DFT results

crystal, system, functional, result
second intermediate in the aqueous cleavage of the Si-N bond of Si(NH2)3-NHSiH3 (a cluster model of silicon nitride) by HF with H3PO4, "3 further explicit waters, etchant at 1 mol/L, its parts already together, associative path; at this point: adduct", B3LYP-D4/C-PCM, "internuclear distance of the scissile Si–N bond to the leaving group 1.701 Å; new Si–F bond length 1.694 Å; ∠(new bond, bond to LG) 92 °"
(101) surface of α-cristobalite SiO2 with a single-silanol density of 4.9 nm⁻², "O atom (in a molecule with no bond to the surface; bonded to H and S; donating an H bond to O) of intact adsorbed MeSO3H, 0.61 nm⁻² coverage", r²SCAN on r²SCAN+rVV10 geometries, ground-state q_Bader(O) -1.32 e; Bader charge of O with the core hole (hole charge included) -0.84 e; core-hole-induced increase in the adsorbate's Bader electron count (overestimates CT) 0.10